DFT results

formula	symmetry	case	method	result
ZrNi2Sb	P6_3/mmc	Pd_Ni defect, 1 in 16	r2SCAN meta-GGA	DOS near EF (about ±0.4 eV) 0.589 states/eV per atom
Co2AlGe	Fm-3m	-	r²SCAN+rVV10	DOS near EF (about ±0.4 eV) 0.303 states/eV per atom; spin polarization near EF 39.00 %; maximum local spin moment 0.794 μB
AlB2-type MgB2	P6/mmm	-	r2SCAN meta-GGA	DOS near EF (about ±0.4 eV) 0.218 states/eV per atom
IrRhNi2	P4mm	-	r2SCAN meta-GGA	DOS near EF (about ±0.4 eV) 1.296 states/eV per atom; spin polarization near EF -25.55 %; maximum local spin moment 0.824 μB